Compound & Space group & Method & Result \\
\hline
TiCrCo$_2$ & No. 123 & r2SCAN & nearest-neighbour Cr–Co distance 2.53 Å; nearest-neighbour Ti–Co distance 2.53 Å \\
La$_2$SiBC & No. 11 & r2SCAN & bare plasma frequency ω$_{pl}$ 2.75 eV; r.m.s. Fermi speed 3.21 ×10⁵ m/s; product of electrical resistivity ρ and carrier mean free path λ 22.7 ×10⁻¹⁶ Ω m²; lowest plasma frequency ω$_p$ 2.01 eV; largest principal plasma frequency 3.73 eV; best-axis ρλ 12.6 ×10⁻¹⁶ Ω m² \\
CaV$_2$O$_5$ & No. 63 & r2SCAN+U & maximum spin moment within an atomic sphere 0.71 μ_B; average spin splitting in the highest 1 eV of occupied states 0.003 eV; avg. spin splitting (CBM to CBM + 1 eV) 0.004 eV; stabilization energy of the best altermagnetic state over the best competing magnetic state 0.0 meV per magnetic atom \\
Y$_4$Cu$_3$Bi$_8$ & No. 115 & r2SCAN+rVV10 & spectral reflectance R(λ) at 450 nm 54 %; spectral reflectance R(λ) at 550 nm 50 %; spectral reflectance R(λ) at 633 nm 51 %; spectral reflectance R(λ) at 650 nm 51 % \\